Crystal & Case & Method & Remark & ΔE_removal at the most favorable site found, with any ligands drawn from the surface [eV] \\
\hline
initially bare cubic TaN(100), after adsorbing 20.8 Cl per nm² & removal of one surface atom as TaCl5(g), 0.77 nm² cell & rev-vdW-DF2//r²SCAN+rVV10 & not checked against measurements; a rebuilt layer, which a real surface needn't reach; an upper bound; r2SCAN+rVV10's magnetism here may be an artefact; the slab may be too thin; the starting surface has a lower form & 2.52 \\